Calculated properties

Q: What does LAK on r2SCAN geometries give for an O atom (bonded to 4 Zn at 1.92 to 2.01 Å) in In-Zn-O in the amorphous phase (In:Zn at. ratio 1:1) (non-defective cell, melt-quench realization 5) (remark: such values missed their lab check; a learned potential made the glass)?
A: The ¹⁷O quadrupolar coupling constant C_Q is -2.70 MHz.

Q: What does r2SCAN ΔSCF on r2SCAN+rVV10 geometries give for an F atom (bonded to C; one of 3 alike) of intact adsorbed CF3COOH on TaN(100) (cubic, clean, distorted) (adsorbed at an areal density of 0.65/nm²) (remark: its lab check passed, but had no case like this; the thin slab distorts; the surface is metastable, as it has a lower form; the slab is probably too thin, so it may be 0.4 eV off)?
A: The F 1s binding energy (referenced to the Fermi level, calibrated to one measured line) is 688.14 eV.

Q: What does DD-r2SCAN give for a tellurium divacancy in zinc telluride ZnTe in F$\bar{4}$3m, #216 (lowest-energy configuration for each charge state) (remark: not checked against measurements)?
A: The relaxation volume at charge +2, Fermi level at the top of the valence band is 20.6 Å3, the relaxation volume ΔV$_{rel}$ of the +2 charge state, Fermi energy at the conduction band edge is 54.4 Å3, the (dE_f/dε_∥)_min over orientations, (001) biaxial strain, tension positive, q = +2, E$_F$ = E$_{VBM}$ is -61 meV/%, the maximum dE_f/dε over defect orientations for biaxial tensile strain in the (001) plane, q = +2, E$_F$ at the VBM is -59 meV/%, the strain derivative of the defect formation energy for uniaxial stress along [110] (tensile strain positive), charge state +2, E$_F$ at the VBM, minimum over defect orientations is -51 meV/% and the upper limit over orientations of the formation energy vs. tensile strain slope, uniaxial stress along [110], charge +2, Fermi energy at the valence band edge is -10 meV/%.

Task: estimate the r2SCAN ΔSCF on r2SCAN+rVV10 geometries result for a surface O atom (bonded to Si, and to Sb of the adsorbate; 0.4 Å below the adsorbate-free surface's top heavy atom) beside the adsorbed product of the step O-Sb(OEt)2* + Se(SiMe3)2 → O-Sb(OEt)(Se(SiMe3))* + SiMe3(OEt) (earlier: Sb(OEt)3 binds at O-H and loses OEt as EtOH) on hydroxylated α-cristobalite SiO$_2$(101) (single silanols, 4.9 OH/nm²) (adsorbed at an areal density of 0.61/nm²) (remark: its lab check passed, but had no case like this; the product may have lower forms).
Answer: initial-state contribution to the O 1s core-level shift relative to the substrate peak -0.34 eV

Task: estimate the transition-state theory on PBEsol with r2SCAN+rVV10's prefactor result for a lone Bi adatom at a step of Ag(100) whose edge runs along a close-packed row (remark: the same calculation in r2SCAN+rVV10 missed its lab check on barriers; the prefactor is assumed, and may be tenfold off).
Answer: per-path rate constant for interlayer exchange down the step at 25 °C 1000 s⁻¹, per-path rate constant for interlayer exchange down the step at 100 °C 71000 s⁻¹, per-path rate constant for interlayer exchange down the step at 250 °C 9.1e+06 s⁻¹ and per-path rate constant for interlayer exchange down the step at 400 °C 1.3e+08 s⁻¹

Task: estimate the RPBE//rev-vdW-DF2 result for AlH$_2$* + CuI* -> AlH$_2$I* + Cu* on Al/Cu-terminated η2 CuAl (001) (lattice parameters b < c < a) (remark: this method puts whole depositions too far uphill).
Answer: Δ$_r$E for separately adsorbed species 0.25 eV

Q: What does optB88-vdW//rev-vdW-DF2 give for Si$_3$H$_8$ adsorbed on a silicon-terminated Mo$_3$Si(110) slab precovered with 14.8 fluorine atoms per nm² (supercell area of 1.35 nm²) (remark: the same calculation in rev-vdW-DF2 missed its lab check on clean surfaces; the surface itself rearranges; the layer rearranges into a lower form than its reference; it may split as it lands; may include a further rebuilding of the surface; it binds differently on the clean surface)?
A: The adsorption energy relative to that on the clean surface (positive = destabilized) is 1.38 eV.

Q: What does transition-state theory on PBEsol with r2SCAN+rVV10's prefactor give for a single Na adatom on monolayer WS2 (remark: the same calculation in r2SCAN+rVV10 missed its lab check on barriers; only a scale, as the barrier is under 3 kT)?
A: The hopping rate per path in the easiest direction at 25 °C is 2.1e+11 s⁻¹, the hopping rate per path in the easiest direction at 100 °C is 3.4e+11 s⁻¹, the hopping rate per path in the easiest direction at 250 °C is 6e+11 s⁻¹ and the hopping rate per path in the easiest direction at 400 °C is 8.3e+11 s⁻¹.

Task: estimate the PBEsol on HSE06 geometries result for a Ga dangling bond (backed by three N) with added OH (charge 0; 0.4 Å into the amorphous SiO2 from the interface at the Ga face (0001) of GaN; nearest its centre are O at 0.6 Å, H at 1.1 Å and Ga at 1.5 Å) in a stack of SiO$_2$ on polar-face GaN (remark: atoms' shifts narrowly missed their lab check; one small model of the interface).
Answer: initial-state Ga 2p binding energy shift due to the defect, for a single atom 1.5 Å from the defect centre 0.78 eV, initial-state Ga 2p binding energy shift due to the defect, for a single atom 2.2 Å from the defect centre -0.17 eV, initial-state N 1s binding energy shift due to the defect, for a single atom 2.3 Å from the defect centre -0.02 eV, initial-state O 1s binding energy shift due to the defect, for a single atom 2.5 Å from the defect centre -0.86 eV, initial-state N 1s binding energy shift due to the defect, for a single atom 2.7 Å from the defect centre 0.14 eV and initial-state Ga 2p binding energy shift due to the defect, for a single atom 2.9 Å from the defect centre -0.03 eV

Q: What does r2SCAN+rVV10 give for an unsupported (0001) nanosheet of 6 cation layers taken from the wurtzite polymorph of GaN (P6_3mc) (2×2 cell, adsorbates: OH⁻ (positive face) and H⁺ (negative face), coverage 2 per 35 Å² on each face) (remark: not checked against measurements)?
A: The effective coordination number (ECoN) of cation layer 1 from the positive polar face is 4.1, the effective coordination number (ECoN) of cation layer 2 from the positive polar face is 3.8, the effective coordination number (ECoN) of cation layer 3 from the positive polar face is 3.9, the effective coordination number (ECoN) of cation layer 4 from the positive polar face is 3.9, the effective coordination number (ECoN) of cation layer 5 from the positive polar face is 3.9 and the effective coordination number (ECoN) of cation layer 6 from the positive polar face is 3.8.

Q: What does GGA-PBEsol give for the band of the rock of CH3 bonded to C (the 2nd highest in wavenumber of 4 such; one mode per cell) at the reacting site before the step O-AlMe(OiPr)* + H2O → O-Al(OH)(OiPr)* + CH4 (earlier: AlMe2(OiPr) monomer binds at O-H and loses Me as CH4) on amorphous InGaZnO4 with 6.9 OH per nm² (1.2 nm² cell) (remark: such values missed their lab check in r2SCAN+rVV10; one small patch, and a learned potential made the glass)?
A: The harmonic vibrational frequency is 1094 1/cm.

Task: estimate the r²SCAN result for an O atom (bonded to 1 In and 2 Ga; 2.33 Å from the defect) at an O vacancy holding two H (charge +2; as one H on metal and a hydroxyl; the missing O was bonded to 2 In and 1 Ga; nearest metals Ga at 1.9 Å, In at 2.7 Å, Ga at 3.0 Å, Ga at 3.2 Å and In at 3.4 Å) in In-Ga-O in the amorphous phase (In:Ga at. ratio 1:2) (remark: not checked against measurements; a learned potential made the glass; without the cell's charged background, about 0.2 eV higher per unit of positive charge; with the core hole its sign may differ).
Answer: initial-state O 1s core-level shift (CLS) from the mean O binding energy in the defect-free film 0.19 eV and defect-induced initial-state shift in the O 1s binding energy of the same atom 0.42 eV

Task: estimate the rev-vdW-DF2 result for an ordered monolayer of the carboxylic acid C12H22O2 (R-COOH → RCOO* + ½ H2, R = undec-10-enyl) on clean W(110) (4.72 × 10¹⁴ molecules/cm², 1 per cell) (remark: not checked against measurements; a carboxylate has bent over, and binds through its carbon too).
Answer: per-molecule reaction energy ΔE$_r$ (from the uncoated surface and gaseous reactant, ΔE$_r$ < 0 favorable) -3.04 eV and energy change per unit area on reaction of the gas with the uncoated surface (negative if energy is released) -14.3 eV/nm²

Task: estimate the r2SCAN+rVV10 result for SrZrO$_3$ perovskite with 2 Bi on Sr sites and 1 strontium vacancy per 8 f.u. (min-energy config. found, stress = 0, SG Pm, axes a$_{pc}$ ≤ b$_{pc}$ ≤ c$_{pc}$) (remark: not checked against measurements; includes local shifts around the defects).
Answer: site-averaged Zr polar displacement δ$_a$ 0.000 Å, b component of the average Zr polar displacement 0.024 Å and mean Zr polar displacement ⟨u$_c$⟩ 0.047 Å

Q: What does G0W0@ωB97X-D3(BJ)//ωB97X-D3(BJ) give for gaseous Mo(CO)(NH3) (name: ammine(carbonyl)molybdenum) (remark: not checked against measurements)?
A: The ionization energy of occupied level 13, counted from the highest, degenerate levels grouped is 29.5 eV and the ionization energy of occupied level 14, counted from the highest, degenerate levels grouped is 32.1 eV.

Task: estimate the r²SCAN result for Ca-doped wurtzite ZnO with Ca on 25% of cation sites ((0001) film, ε$_{xx}$ = ε$_{yy}$ = +2%, single SQS cell (Zn$_{36}$Ca$_{12}$O$_{48}$), single ferroelectric domain) (remark: the same calculation in r2SCAN+rVV10 missed its lab check).
Answer: effective piezoelectric coefficient d$_{33}$,f of a clamped film along the film normal 15.10 pm/V

Q: What does PW6B95-D3(BJ)//ωB97X-D3(BJ) give for the gas-phase silylation Cu(dmap)2 + Si2H6 → Cu(SiH3)(dmap) + SiH3OCH(CH2N(CH3)2)(CH3) (dmap: 1-dimethylamino-2-propoxide) (remark: not checked against measurements)?
A: The enthalpy change from reactants to products at 298 K is 19.0 kJ mol⁻¹.

Task: estimate the HSE06 on r2SCAN geometries result for a Ga atom (bonded to 4 O; to 5 O without the defect; 1.99 Å from the defect) at an O vacancy (charge +2; the missing O was bonded to 1 In, 1 Ga and 2 Zn; nearest metals Ga at 2.0 Å, Zn at 2.1 Å, Zn at 2.5 Å, In at 2.7 Å and Ga at 3.5 Å) in amorphous multicomponent oxide with In, Ga and Zn cations in a mole ratio of 1:3:2 (remark: such values missed their lab check; a learned potential made the glass; includes a lasting rearrangement of the glass).
Answer: ⁷¹Ga quadrupolar coupling constant C_Q -17.9 MHz

Task: estimate the PBEsol at r2SCAN's lattice result for hydrogen at an interstitial site paired with a tantalum atom occupying a hafnium lattice site in ferroelectric orthorhombic HfO$_2$ (charge -2, C1 symmetry, local vibrational mode: the 3rd highest of 3).
Answer: harmonic frequency 841 1/cm

Task: estimate the PW6B95-D3(BJ)//ωB97X-D3(BJ) result for the gas-phase oxidative-addition pathway from RhH(PF$_3$)$_3$ + HCl to RhH$_2$Cl(PF$_3$)$_3$ (remark: the same calculation in ωB97M-V missed its lab check on activation energies).
Answer: ΔH‡(298 K) relative to separated reactants on the singlet surface 24.2 kJ mol⁻¹

Q: What does LC-ωPBE-D3(BJ)/SMD//B3LYP-D4 with no outer waters give for the aqueous conversion of [WO2(C6H5O)(OH)2]⁻ (trigonal bipyramidal, singlet, ligand bound by 1 phenolic O) to [WO2(C6H5O)(OH)2(H2O)]⁻ (octahedral, singlet, ligand bound by 1 phenolic O) (balanced by liquid water; ligand, in any protonation state: phenolate) (remark: not checked against measurements)?
A: The standard Gibbs energy change at 25 °C is 13.4 kJ mol⁻¹.

Q: What does r2SCAN+rVV10 give for a surface F atom (bonded to Al; level with the adsorbate-free surface's top heavy atom; one of 5 alike) beside intact adsorbed SiCl4 on AlN(0001) slab with three F adatoms per four first-layer Al atoms (adsorbed at an areal density of 1.00/nm²) (remark: the slab has an unscreened polarization field; at best metastable, as a reacted form is lower; a bond of the surface opens)?
A: The r(F-Al) is 1.65 Å.

Task: estimate the r2SCAN+rVV10//rev-vdW-DF2 result for Cu(P(CH3)3)(acac) adsorbed on Al-terminated θ-CuAl2(001) precovered with 21.9 Cu per nm² (1.83 nm² cell, acac: acetylacetonate) (remark: the same calculation in rev-vdW-DF2 missed its lab check on clean surfaces; the surface itself rearranges; a bond is so stretched that an adsorbate may be little more than its pieces; the layer rearranges into a lower form than its reference; an adsorbed state may be short-lived; it may split as it lands; the layer is metastable).
Answer: adsorption energy (negative values indicate binding) -3.60 eV

Q: What does DD-r2SCAN give for a nitrogen atom occupying an oxygen lattice site in hexagonal La$_2$O$_3$ in P$\bar{3}$m1, #164 (spin-polarized, total moment 2 μB at charge state +3 and 1 μB at charge state +2) (remark: one charge is never the lowest (negative U); from an extrapolated curve; such barriers missed their lab check, and real ones can be far lower)?
A: The electron capture barrier E$_b$ (classical, CCD, initial charge state q = +3) is 1.66 eV.

Q: What does rev-vdW-DF2 on r2SCAN+rVV10 geometries give for single Y atom on free-standing ML 1T-SnS$_2$ with a top-bottom S vacancy pair at the shortest possible separation (remark: the same calculation in r2SCAN+rVV10 missed its lab check; a lower state that displaces an atom of the sheet isn't counted)?
A: The E$_b$ at the lowest-energy site, relative to the free atom (positive = bound) is 6.18 eV and the energy of the most strongly bound site measured from the adatom state on the pristine sheet is -0.16 eV.

Q: What does HSE06 (partly with r2SCAN force constants) + T-matrix and Boltzmann transport give for Co on C's site in 3C-SiC in F-43m (charge +2, 1 unpaired electron, Co relaxed off the site, like an interstitial beside a vacancy, no free-carrier scattering, 1e20 defects/cm³, 300 K, relaxation-time approximation) (remark: the same calculation in r2SCAN missed its lab check on dopants that give free carriers; the defect's scattering is probably a little low; leaves out scattering by the defect's spin or reorientation; may not be converged in the phonon mesh; from a small supercell, whose images affect the defect strongly; rough, as a distortion around the defect is nearly unstable)?
A: The phonon frequency at 50% cumulative lattice thermal conductivity is 1.9 THz and the cutoff phonon mean free path for 50% accumulation of κ$_{lat}$ is 1900 nm.

Q: What does DD-PBE0 on r2SCAN geometries give for Ge interstitial in a-In$_2$O$_3$ (E$_F$ halfway between the valence and conduction band edges) (remark: not checked against measurements; a learned potential made the glass; the cell was lower at charge +3, which isn't counted)?
A: The most stable charge state is 4 e.

Task: estimate the HSE06 on r2SCAN geometries result for an In atom (bonded to 5 O; 3.10 Å from the defect) at an O vacancy holding two H (charge 0; as two H on metals; the missing O was bonded to 1 In and 2 Ga; nearest metals In at 1.9 Å, Ga at 2.0 Å, Ga at 2.5 Å, Ga at 3.2 Å and Ga at 3.6 Å) in amorphous multicomponent oxide with In, Ga and Zn cations in a mole ratio of 2:3:1 (remark: such values missed their lab check, which had only other elements; a learned potential made the glass; includes a lasting rearrangement of the glass).
Answer: ¹¹⁵In quadrupolar coupling constant C_Q 185 MHz

Task: estimate the LAK on r2SCAN geometries result for an In atom (neighbours O at 2.06, 2.25, 2.27, 2.43 and 2.48 Å; H at 2.16 Å; nearest metal Ga at 2.99 Å; 1.9 Å from the defect) with the most spin in its sphere at an O vacancy with one H 2.7 Å away (charge 0; as H on metal; the missing O was bonded to 2 In and 2 Ga; the metals nearest to the vacant site are In at 1.9 Å, Ga at 2.1 Å, In at 2.2 Å, Ga at 2.5 Å and Ga at 3.6 Å) in In-Ga-O in the amorphous phase (In:Ga at. ratio 2:1) (remark: not checked against measurements; a learned potential made the glass; the isotropic part lacks core polarization; this form is never the stable one in HSE06).
Answer: ¹¹⁵In hyperfine tensor average (A$_{xx}$ + A$_{yy}$ + A$_{zz}$)/3 2950 MHz, ¹¹⁵In HFCC (smallest-magnitude principal component) 2879 MHz, ¹¹⁵In hyperfine coupling tensor principal component (intermediate in magnitude) 2882 MHz and largest-magnitude principal value of the ¹¹⁵In hyperfine tensor 3090 MHz

Task: estimate the optB86b-vdW on r2SCAN geometries result for a silicon atom occupying a boron lattice site in zirconium boride ZrB$_2$ in P6/mmm, #191 (remark: not checked against measurements; may not be converged with the cell's size).
Answer: defect formation energy of dissolved Si, chemical potentials fixed by bulk Si and bulk B 2.17 eV

Q: What does CCSD(T)//ωB97X-D3(BJ) give for the gas-phase ion-pair formation e⁻ + InF3(SMe2) → InF3⁻ + Me2S⁺ + e⁻ (remark: not checked against measurements)?
A: The thermochemical threshold at 0 K is 7.49 eV.

Q: What does RPBE on rescaled r2SCAN geometries give for cleavage on the (210) plane of ZrN in Fm-3m (cut between atomic planes 1.03 Å apart, with Zr and N outermost on both sides) (remark: not checked against measurements)?
A: The relaxed work of separation W$_{sep}$ in the 1×1 surface cell (both surfaces combined) is 3.64 J/m², the sum of the unrelaxed surface energies of the two cleavage faces (γ$_1$ + γ$_2$) is 4.39 J/m² and the rigid-block cohesive strength estimated at the separation of maximum traction in r2SCAN is 31.5 GPa.